When BaCu2Se2 (Pnma) is calculated with an optimally tuned hybrid (PBE-based, with a spin-orbit correction), the computed excess of the least direct gap over the band gap, by the optimally tuned hybrid is 0.00 eV. When Ag2GeO3 (P212121) is calculated with an optimally tuned hybrid (PBE-based, with a spin-orbit correction), the computed excess of the least direct gap over the band gap, by the optimally tuned hybrid is 0.01 eV. We ran an optimally tuned hybrid (PBE-based, with a spin-orbit correction) on MgBe2Te3 (Cmc21) and found that its computed excess of the least direct gap over the band gap, by the optimally tuned hybrid is 0.22 eV. When Sr4SnO6 (R-3c) is calculated with an optimally tuned hybrid (PBE-based, with a spin-orbit correction), the computed excess of the least direct gap over the band gap, by the optimally tuned hybrid is 0.03 eV. We ran an optimally tuned hybrid (PBE-based, with a spin-orbit correction) on Tl2GeTeO6 (#146) and found that its computed excess of the least direct gap over the band gap, by the optimally tuned hybrid is 0.34 eV. We ran an optimally tuned hybrid (PBE-based, with a spin-orbit correction) on CdLaCsS3 (#63) and found that its computed excess of the least direct gap over the band gap, by the optimally tuned hybrid is 0.00 eV. When zircon-type VScO4 (#141) is calculated with an optimally tuned hybrid (PBE-based), the computed excess of the least direct gap over the band gap, by the optimally tuned hybrid is 0.00 eV, the tuned share of exact exchange at short range is 21.4 % and the spread of the Wannier function that it's tuned on is 1.10 Å². When AlZnAsSe (#160) is calculated with an optimally tuned hybrid (PBE-based, with a spin-orbit correction), the computed excess of the least direct gap over the band gap, by the optimally tuned hybrid is 0.00 eV. We ran an optimally tuned hybrid (PBE-based, with a spin-orbit correction) on Ag2S (#63) and found that its computed excess of the least direct gap over the band gap, by the optimally tuned hybrid is 0.42 eV. We ran an optimally tuned hybrid (PBE-based, with a spin-orbit correction) on CdHg2MgS4 (#121) and found that its computed excess of the least direct gap over the band gap, by the optimally tuned hybrid is 0.00 eV. We ran an optimally tuned hybrid (PBE-based, with a spin-orbit correction) on ordered MgSe0.5S0.5 (#115) and found that its computed excess of the least direct gap over the band gap, by the optimally tuned hybrid is 0.00 eV. When CaAl2Si2-type Cd2BaAs2 (#164) is calculated with an optimally tuned hybrid (PBE-based, with a spin-orbit correction), the computed excess of the least direct gap over the band gap, by the optimally tuned hybrid is 0.00 eV. When PtAgO2 (#10) is calculated with an optimally tuned hybrid (PBE-based, with a spin-orbit correction), the computed excess of the least direct gap over the band gap, by the optimally tuned hybrid is 0.24 eV. We ran an optimally tuned hybrid (PBE-based, with a spin-orbit correction) on Bi4La2O9 (#5) and found that its computed excess of the least direct gap over the band gap, by the optimally tuned hybrid is 0.11 eV. When HfCu2Se3 (#9) is calculated with an optimally tuned hybrid (PBE-based, with a spin-orbit correction), the computed excess of the least direct gap over the band gap, by the optimally tuned hybrid is 0.29 eV. We ran an optimally tuned hybrid (PBE-based) on Al2MgO4 (#14) and found that its computed excess of the least direct gap over the band gap, by the optimally tuned hybrid is 0.09 eV, its tuned share of exact exchange at short range is 36.9 % and its spread of the Wannier function that it's tuned on is 0.86 Å². When thortveitite-type Cd2As2O7 (C2/m) is calculated with an optimally tuned hybrid (PBE-based, with a spin-orbit correction), the computed excess of the least direct gap over the band gap, by the optimally tuned hybrid is 0.51 eV. We ran an optimally tuned hybrid (PBE-based) on Al2Ca3Si3O12 garnet and found that its computed excess of the least direct gap over the band gap, by the optimally tuned hybrid is 0.00 eV, its tuned share of exact exchange at short range is 34.6 % and its spread of the Wannier function that it's tuned on is 0.91 Å². We ran an optimally tuned hybrid (PBE-based, with a spin-orbit correction) on Zn2SrO3 (#71) and found that its computed excess of the least direct gap over the band gap, by the optimally tuned hybrid is 0.64 eV. We ran an optimally tuned hybrid (PBE-based, with a spin-orbit correction) on WMg3O6 (#14) and found that its computed excess of the least direct gap over the band gap, by the optimally tuned hybrid is 0.00 eV. When elpasolite YNaCs2F6 (#225) is calculated with an optimally tuned hybrid (PBE-based, with a spin-orbit correction), the computed excess of the least direct gap over the band gap, by the optimally tuned hybrid is 0.00 eV. When AlHg2AgSe4 (#121) is calculated with an optimally tuned hybrid (PBE-based, with a spin-orbit correction), the computed excess of the least direct gap over the band gap, by the optimally tuned hybrid is 0.00 eV. We ran an optimally tuned hybrid (PBE-based, with a spin-orbit correction) on Cu2BaTe2 (#62) and found that its computed excess of the least direct gap over the band gap, by the optimally tuned hybrid is 0.00 eV. We ran an optimally tuned hybrid (PBE-based, with a spin-orbit correction) on CdKAs (#129) and found that its computed excess of the least direct gap over the band gap, by the optimally tuned hybrid is 0.00 eV. We ran an optimally tuned hybrid (PBE-based, with a spin-orbit correction) on YInS3 (P21/m) and found that its computed excess of the least direct gap over the band gap, by the optimally tuned hybrid is 0.00 eV. We ran an optimally tuned hybrid (PBE-based, with a spin-orbit correction) on Be2La2GeO7 (#113) and found that its computed excess of the least direct gap over the band gap, by the optimally tuned hybrid is 0.00 eV. We ran an optimally tuned hybrid (PBE-based, with a spin-orbit correction) on SrHf(BO3)2 (R-3) and found that its computed excess of the least direct gap over the band gap, by the optimally tuned hybrid is 0.10 eV. We ran an optimally tuned hybrid (PBE-based, with a spin-orbit correction) on LiBiSi2O6 (C2/c) and found that its computed excess of the least direct gap over the band gap, by the optimally tuned hybrid is 0.00 eV. When post-perovskite MgGeO3 (Cmcm) is calculated with an optimally tuned hybrid (PBE-based, with a spin-orbit correction), the computed excess of the least direct gap over the band gap, by the optimally tuned hybrid is 0.02 eV. When ordered In0.75Ga0.25P (#121) is calculated with an optimally tuned hybrid (PBE-based, with a spin-orbit correction), the computed excess of the least direct gap over the band gap, by the optimally tuned hybrid is 0.00 eV. We ran an optimally tuned hybrid (PBE-based, with a spin-orbit correction) on V4Ba3O13 (#15) and found that its computed excess of the least direct gap over the band gap, by the optimally tuned hybrid is 0.05 eV. When CdRbGeAs2 (#2) is calculated with an optimally tuned hybrid (PBE-based, with a spin-orbit correction), the computed excess of the least direct gap over the band gap, by the optimally tuned hybrid is 0.09 eV.